First-principles data

Task: estimate the TM result for Zr3HfO (#221).
Answer: ΔEf -1.17 eV per atom

Q: What does BEEF-vdW give for SnGe3Si6 (#44)?
A: The ΔEf is 0.07 eV per atom.

Q: What does LDA give for AlSc3Mg2O8 (#166) (remark: doubtful: it includes the strain energy of another functional's geometry)?
A: The ΔEf is -3.57 eV per atom.

Task: estimate the LDA result for Y4AgIn (P4/mmm).
Answer: ΔEf -0.29 eV per atom

Q: What does MS-B86bl give for W3Mo (Pm-3n)?
A: The ΔEf is 0.12 eV per atom.

Q: What does HSE06 give for Ta2RuAlN2 (P4/nmm)?
A: The ΔEf is -0.70 eV per atom.

Q: What does SevenNet-0 (machine-learned potential) give for LuCaNaF6 (#143)?
A: The ΔEf is -3.75 eV per atom.

Task: estimate the r2SCAN+D3(BJ)-ATM result for Bi2CaSrO6 (#146).
Answer: ΔEf -2.05 eV per atom

Task: estimate the LDA+SOC result for TlLiMg2Se4 (#8) (remark: doubtful: it includes the strain energy of another functional's geometry).
Answer: ΔEf -0.90 eV per atom

Q: What does HSE06 give for PdCu2 (Fd-3m)?
A: The ΔEf is -0.11 eV per atom.

Task: estimate the RPA@r2SCAN result for SnCdSe (#156).
Answer: ΔEf -0.20 eV per atom

Task: estimate the HSE06 result for Ba4Ge2SeS7 (#1) (remark: doubtful: it includes the strain energy of another functional's geometry).
Answer: ΔEf -1.62 eV per atom

Experimentally, SnZnP2 (I-42d) has a formation enthalpy of -86.6 kJ/mol.
Task: estimate the LAK result for chalcopyrite SnZnP2 (#122) (remark: doubtful: it includes the strain energy of another functional's geometry).
Answer: ΔEf -0.30 eV per atom

Task: estimate the PBEsol result for V3WC4 (#25).
Answer: ΔEf -0.16 eV per atom

Q: What does HSE06 give for TaNbCu3Ti3 (P4mm)?
A: The ΔEf is 0.10 eV per atom.

Q: What does SevenNet-l3i5 (machine-learned potential) give for Ti2ZnMg3O8 (#166)?
A: The ΔEf is -2.69 eV per atom.